The initial uptake of MoCl5 after the inhibitor hexafluoroacetylacetone (enol) (100 Pa; a layer with a one-molecule gap in each cell wherever it stays) on bare Mo(110) versus amorphous SiO2 with 4.1 OH per nm² (precursor at 10 Pa) was studied in transition-state theory on r2SCAN+rVV10 (no better than guessing on published processes) (remark: this method missed its lab check on sticking probabilities; first steps on ideal surfaces, not a film's selectivity; one patch of a glass that a learned potential made; the slab has a lower form; this approach missed its lab check on selectivity; uptake on Mo(110) may be too high; uptake on SiO2 may be too low), where its log10 of the ratio of the uptake rate on Mo(110) to that on SiO2 at 250 °C equals 1.0, its log10 of the ratio of the uptake rate on Mo(110) to that on SiO2 at 400 °C equals 1.8 and its log10 of the ratio of the uptake rate on Mo(110) to that on SiO2 at 550 °C equals 2.2.